First-principles data

compound	symmetry	case	theory	theoretical energy gap [eV]
ordered PbSe$_{0.8}$Te$_{0.2}$	C2/m	at 0.5 GPa	DFT-r2SCAN	0.73